[DFT-PBEsol] Hf-V-Co compound Hf₂V₃Co (R-3m, no. 166), neutral Hf-on-vanadium antisite (Hf_V), 24-atom supercell, elemental reference states: E_form = 0.8 eV
[r2SCAN+D3(BJ)] magnesium gallium sulfide (Mg₂Ga₂S₅) (P-3m1, no. 164), neutral Ga monovacancy (V_Ga), 36-atom supercell, elemental reference states: E_form = 5.3 eV
[hybrid DFT (HSE06)] niobium tungsten chromium nitride (Nb₄WCr₃N₄) (Amm2, no. 38), neutral N monovacancy (V_N) (site 3 of 3), 24-atom supercell, elemental reference states (remark: doubtful: it includes the strain energy of another functional's geometry): E_form = 2.8 eV
[optB88-vdW] NbSi₄C₅ (P3m1, no. 156), neutral C monovacancy (V_C) (site 5 of 5), 70-atom supercell, elemental reference states (remark: doubtful: it includes the strain energy of another functional's geometry): E_form = 4.4 eV
[SevenNet-l3i5 (machine-learned potential)] Zr-Cu-Zn compound Zr₂Cu₂Zn (P4/mbm, no. 127), neutral Zn monovacancy (V_Zn), 30-atom supercell, elemental reference states: E_form = 2.0 eV
[DFT-PBEsol] molybdenum cobalt phosphide (MoCoP) (Pnma, no. 62), neutral Co monovacancy (V_Co), 24-atom supercell, elemental reference states: E_form = 1.6 eV
[DFT-PBEsol] Fe-Ga-Al compound Fe₅GaAl₂ (I4/mmm, no. 139), neutral Al monovacancy (V_Al), 32-atom supercell, elemental reference states: E_form = 3.2 eV
[DFT (r2SCAN)] Mg₃Zn₃S₂Te₄ (Cm, no. 8), neutral Te-on-Zn antisite (Te_Zn) (site 2 of 3), 36-atom supercell, elemental reference states: E_form = 3.0 eV
[hybrid DFT (HSE06)] Pb₂Cd₂S₃Te (Pm, no. 6), neutral Te-on-S antisite (Te_S) (site 2 of 3), 32-atom supercell, elemental reference states (remark: doubtful: it includes the strain energy of another functional's geometry): E_form = 0.5 eV
[r2SCAN+D4] Bi4As2S3 (P-3m1), neutral As-on-Bi antisite (3-fold site), 36-atom cell, from the pure elements: E_form = 0.8 eV
[hybrid DFT (HSE06)] La2PtGa (P21/m), neutral Ga vacancy, 32-atom cell, from the pure elements (remark: doubtful: it includes the strain energy of another functional's geometry): E_form = 1.2 eV
[DFT (r2SCAN)] SrLaAsS (R3m, no. 160), neutral native S interstitial (Sᵢ), 28-atom supercell, elemental reference states: E_form = 0.5 eV
[DFT-PBEsol] Cd₅B₃O₉F (Cm, no. 8), neutral B monovacancy (V_B) (site 2 of 2), 36-atom supercell, elemental reference states: E_form = 8.0 eV
[DFT-PBEsol] zirconium titanium tantalum nitride (ZrTiTa₂N₄) (Pmm2, no. 25), neutral N monovacancy (V_N) (next to 3 Ta, 1 Ti and 2 Zr), 32-atom supercell, elemental reference states: E_form = 3.0 eV
[optB88-vdW] Sc-Pd-Ag compound Sc₂PdAg (Fm-3m, no. 225), neutral Sc-on-Pd antisite (Sc_Pd), 32-atom supercell, elemental reference states (remark: doubtful: it includes the strain energy of another functional's geometry): E_form = 2.4 eV
[hybrid DFT (HSE06)] Ba-Mg-Ag-Sn compound Ba₂MgAg₃Sn₄ (P-4m2, no. 115), neutral interstitial N atom (Nᵢ), 30-atom supercell, elemental reference states (remark: doubtful: it includes the strain energy of another functional's geometry): E_form = 1.2 eV
[DFT-PBEsol] Ag3Al4 (R3), neutral Al interstitial, 28-atom cell, Al-rich: E_form = 2.2 eV
[DFT (LDA)] Mg-In-Al compound Mg₉In₂Al (P4/mmm, no. 123), neutral Mg-on-In antisite (Mg_In), 48-atom supercell, elemental reference states (remark: doubtful: it includes the strain energy of another functional's geometry): E_form = 0.5 eV
[DFT-PBEsol] InAlAsSb (P3m1, no. 156), neutral As-on-Sb antisite (As_Sb) (next to 4 In), 32-atom supercell, elemental reference states: E_form = -0.4 eV
[hybrid DFT (HSE06)] La-Rh-In-Sn compound La₃RhIn₃Sn₂ (P31m, no. 157), neutral Sn monovacancy (V_Sn), 27-atom supercell, elemental reference states (remark: doubtful: it includes the strain energy of another functional's geometry): E_form = 2.0 eV
[BEEF-vdW] double perovskite Ca₂MnWO₆, neutral native O interstitial (Oᵢ), 40-atom supercell, elemental reference states (remark: not the ground state; doubtful: it includes the strain energy of another functional's geometry): E_form = 0.3 eV
[hybrid DFT (HSE06)] ZrIrIn5 (P4/mmm), neutral In vacancy (12-fold site), 28-atom cell, from the pure elements (remark: doubtful: it includes the strain energy of another functional's geometry): E_form = 0.4 eV
[DFT (r2SCAN)] TaNi14Ga (P4/mmm), neutral Ni vacancy (site 2 of 5), 32-atom cell, from the pure elements: E_form = 1.1 eV
[SevenNet-0 (machine-learned potential)] Cs3YF6 (P-1), neutral Kr interstitial, 30-atom cell, from the pure elements: E_form = 2.4 eV